Computed values

When monoclinic In$_2$Ga$_2$STe$_3$ in No. 6 is calculated with MGGAC (remark: doubtful), the effective mass of electrons is 0.38 mₑ.
When trigonal GaAlAsSb in No. 156 is calculated with GGA-PBEsol (remark: doubtful: the gap is so narrow that the bands may be inverted), the effective mass of electrons is 0.11 mₑ.
We ran LDA on tetragonal Zn$_2$GeSiP$_4$ in No. 82 and found that its effective mass of electrons is 0.56 mₑ.
When rhombohedral Ga$_2$Sc$_2$AlN$_5$ in No. 160 is calculated with BEEF-vdW, the effective mass of electrons is 0.37 mₑ.